First-principles data

compound; space group; theory; result
tetragonal Ba3SrTi4O12; I4mm; DFT (r2SCAN); calculated density 5.77 g/cc
orthorhombic LaPtAg; Pmma; DFT (r2SCAN); "unscreened Drude plasma frequency ħω_p 4.05 eV; lowest of the three principal unscreened plasma energies 3.39 eV; lowest plasmon excitation energy 11.07 eV; solar absorptivity of the opaque material 46 %; luminous transmittance of a 10 nm thick film 32 %; hyperbolic bandwidth 0.00 eV"
orthorhombic LaYSe3; Pmmn; r²SCAN+rVV10; computed direct gap Eg^dir 0.81 eV
tetragonal Y2PdZn; P4/mmm; DFT (r2SCAN); "Y 4d orbital occupancy per atom 2.2; barycentre of the filled part of the Y 4d band referenced to the Fermi energy -1.99 eV; Pd 4d orbital occupancy per atom 9.3; barycentre of the filled part of the Pd 4d band referenced to the Fermi energy -3.30 eV; Zn 3d orbital occupancy per atom 9.9; barycentre of the filled part of the Zn 3d band referenced to the Fermi energy -7.26 eV"